DFT results

When polar orthorhombic (Pca21) Hf0.5Zr0.5O2 with La on 6.25% of the cation sites and F on 3.12% of the anion sites (stress-free, one quasi-random Hf15Zr15La2O62F2 cell) is calculated with PBEsol (remark: not checked against measurements), the unit-cell dimension a is 5.279 Å, the b-axis length is 5.078 Å and the unit-cell parameter c is 5.103 Å.
We ran r²SCAN+rVV10//rev-vdW-DF2 on CH<sub>2</sub>NH<sub>2</sub>* → CH<sub>2</sub>* + NH<sub>2</sub>* on Si-terminated PtSi(011) (lattice parameters b < a < c) (remark: not checked against measurements) and found that its ΔE<sub>rxn</sub> (species adsorbed separately) is -0.52 eV.